At the r2SCAN+rVV10 level, CsMn$_4$AsTe$_3$ (Cmcm) shows a net spin moment of 0.00 μ_B/atom.

According to r2SCAN, Sr8Mn2FeN8 (C2/m) has a maximum local magnetic moment of 2.50 μ_B, a saturation magnetization of 0.00 T, an absolute spin polarisation at the Fermi level of 0.0 % and a magnetic energy difference ΔE = E$_{other}$ − E$_{FM}$ (lowest-energy other order) of -4 meV per magnetic atom.

According to PBE, CsRbTe (F-43m) has a formation energy from the elements of -1.02 eV/atom.

At the r2SCAN+U level, RbAgTiF$_7$ (P2$_1$) shows a maximum local magnetic moment of 0.40 μ_B, a saturation magnetization of 0.00 T and a magnetic energy difference ΔE = E$_{other}$ − E$_{FM}$ (lowest-energy other order) of -54 meV per magnetic atom.

According to r2SCAN, NaMnGe (P4/nmm) has a formation energy with respect to competing phases of -16 meV per atom and a N(E$_F$) of 0.41 per eV per atom.

According to HSE06, CuIrS$_3$ (Cmc2$_1$) has a theoretical VBM–CBM gap of 1.28 eV.

According to r2SCAN, RbK(BF4)2 (R-3m) has a theoretical VBM–CBM gap of 8.93 eV.

According to r2SCAN, NiCrF6 (R-3) has a theoretical direct gap E$_g$^dir of 0.50 eV.

At the r2SCAN level, ZnHfN2 (R-3m) shows a net spin moment of 0.00 μ_B/atom.

According to r2SCAN+rVV10, CsAuAs2 (C2/m) has a volume per atom of 30.8 A^3/atom.

According to r2SCAN+U, Rb$_2$AgFeCl$_6$ (Fm$\bar{3}$m) has a volume per atom of 26.2 A^3/atom.

According to r2SCAN, Sr$_3$TeS$_2$ (P$\bar{3}$m1) has a theoretical VBM–CBM gap of 1.98 eV.

At the r2SCAN level, ErMo$_2$Ga$_4$ (I4/mmm) shows a theoretical density of 9.12 g cm⁻³, a formation energy with respect to competing phases of 11 meV per atom and a N(E$_F$) of 0.46 per eV per atom.

At the r2SCAN level, CuSi$_2$P$_3$ (Imm2) shows a volume per atom of 17.8 A^3/atom.

At the PBE+U level, CoFeF$_6$ (P2$_1$/c) shows a formation energy from the elements of -2.40 eV/atom.

According to HSE06, LiAg$_2$FeF$_6$ (Fm$\bar{3}$m) has a formation energy from the elements of -2.13 eV/atom.

At the r2SCAN level, Zn2Cr4SeS7 (R3m) shows a maximum local magnetic moment of 2.79 μ_B, a saturation magnetization of 0.55 T and a magnetic energy difference ΔE = E$_{other}$ − E$_{FM}$ (lowest-energy other order) of 3 meV per magnetic atom.

At the r2SCAN level, Cd$_2$HfTiO$_6$ (R3) shows a theoretical density of 7.59 g cm⁻³, a formation energy with respect to competing phases of 37 meV per atom and a cohesive energy per atom of 5.65 eV/atom.

At the r2SCAN level, K$_5$Ag$_3$F$_{12}$ (P$\bar{1}$) shows a theoretical density of 3.75 g cm⁻³ and a cohesive energy per atom of 3.35 eV/atom.

At the PBE level, LiIrIn$_2$ (Fm$\bar{3}$m) shows a formation energy from the elements of -0.30 eV/atom.

At the PBE level, NiAs-type MnSe (P6$_3$/mmc) shows a maximum local magnetic moment of 4.04 μ_B, a saturation magnetization of 0.00 T and a magnetic energy difference ΔE = E$_{other}$ − E$_{FM}$ (lowest-energy other order) of -233 meV per magnetic atom.

At the G0W0 with spin-orbit coupling level, BaI$_2$ (P4/nmm) shows a theoretical VBM–CBM gap of 4.57 eV.

At the r2SCAN level, TlBCl$_4$ (P$\bar{4}$2$_1$c) shows a formation energy from the elements of -1.17 eV/atom.

According to r2SCAN, La3AgSnS7 (P63, hexagonal) has a r2SCAN high-frequency relative permittivity of 6.84.